Simulation summary

[DD-r2SCANH] MgSiAsP (space group I2₁2₁2₁): calculated band gap Eg = 2.1 eV
[B1WC] LiGeNO (space group R3m): calculated minimum direct band gap = 3.896 eV
[vdW-DF3-opt2] Ta₂V₂W₃ (space group R-3m): DOS near EF (about ±0.2 eV) = 0.978 states/eV per atom
[HSE06] ordered Sr₀.₅Ca₀.₅O₂ (space group C2), under biaxial strain of +1.5% in the (001) plane: calculated minimum direct band gap = 5.579 eV, E_strained − E_unstrained = 2.405 meV per atom, average in-plane stress (σxx + σyy)/2 (tensile > 0) = 2.094 GPa
[PET-OMat-S (machine-learned potential)] LiSrP (space group P4/nmm): bulk modulus = 44 GPa
[PET-OMAD-S (machine-learned potential)] ordered Al₀.₅In₀.₅N (space group Pmc2₁) (remark: without LO-TO splitting): top zone-centre optical mode = 699 cm^-1
[GW (G0W0 from PBEsol)] N₂O (space group Pnma), 1 GPa: calculated band gap Eg = 10.3 eV
[PBEsol] NaScBi2O6 (space group R3), +3% biaxial strain in the (0001) plane, other dimensions held (remark: doubtful): ε(0) = 29
[HSE06] ordered RbMg₀.₅Cd₀.₅As (space group P-4m2), lattice fixed to that of K₂MgCdAs₂: calculated minimum direct band gap = 1.509 eV
[SevenNet-l3i5 (machine-learned potential)] CdLuNO (space group Pmma): average volume per atom = 16 Å^3/atom
[HSE06+BSE] Na₂PbZnF₆ (space group Fm-3m): electron–hole binding energy of the lowest direct excitonic state = 1.316 eV, lowest optically allowed excitonic transition energy = 4.138 eV, refractive index n at 589 nm with electron-hole interaction = 1.707
[r²SCAN] ordered SrZn₀.₅Cd₀.₅OS (space group Cm): calculated band gap Eg = 2.6 eV
[HSE06] ordered Cd₀.₆Hg₀.₄Te (space group R3m): calculated band gap Eg = 0.6 eV
[r²SCAN] CsScS₂ (space group P-3m1): lowest zone-center optical phonon frequency (negative if imaginary) = 58.48 cm^-1, average κL at room temperature = 4.387 W/m·K, κph(300 K) perpendicular to the c axis = 5.135 W/m·K, κL,c(300 K) = 2.891 W/m·K, κl,avg (300 K, no isotope scattering) = 4.396 W/m·K
[PBEsol] Ca₂FeCo₃Si₂P₂ (space group C2), under biaxial strain of -1.2% in the (001) plane: average volume per atom = 14 Å^3/atom
[PBEsol] TiSiC₂ (space group R3m), 6 GPa (remark: without LO-TO splitting): top zone-centre optical mode = 783 cm^-1
[r²SCAN] Ti₂S (space group P-3m1): basal-plane ρe-ph at room temperature = 47.64 micro-ohm cm, phonon-limited resistivity along the c axis at room temperature = 22.79 micro-ohm cm, electron-phonon coupling constant λ = 0.142, average distance an electron travels between collisions at room temperature = 9.517 nm [expt.: Ti2S (Pnnm): resistivity 300 μΩ cm (293 K)]
[HSE06] Be₃ZnSe₄ (space group P-43m), 7.5 GPa (remark: without LO-TO splitting): top zone-centre optical mode = 612 cm^-1
[HSE06] ordered Ga₀.₆₂₅Al₀.₃₇₅Sb (space group Amm2): calculated band gap Eg = 1.2 eV
[PET-OMat-S (machine-learned potential)] IrRh₂Al₃ (space group Cmmm): Voigt–Reuss–Hill shear modulus = 95.24 GPa, E_VRH = 246.8 GPa, Poisson's ratio νH in the Hill approximation = 0.296, speed of sound (longitudinal, polycrystalline) = 5.800 km s⁻¹, speed of sound (shear waves, polycrystal) = 3.123 km s⁻¹, elastic Debye temperature θD = 435.1 K
[PET-OMAD-S (machine-learned potential)] W₂MoSi₆ (space group C222) (remark: without LO-TO splitting): top zone-centre optical mode = 410 cm^-1
[r²SCAN] BaAu2SnS2Se2 (space group C2), on the lattice of BaAg2SnS2Se2: calculated band gap Eg = 0.5 eV
[r2SCAN+rVV10] SrBrI (space group C2/m): average volume per atom = 41 Å^3/atom
[HSE06+D3(BJ)] C₂MgN₂S₂ (space group P2₁/c), lattice fixed to that of C₂HgN₂S₂: lowest zone-center optical phonon frequency (negative if imaginary) = -45.12 cm^-1